crystal; symmetry; system; functional; remark; surface energy σ [J m⁻²]
CaAl2Se4; I422, tetragonal; (100) surface, 7.4-Å-thick slab; WC; doubtful: it includes the strain energy of another functional's geometry; 0.2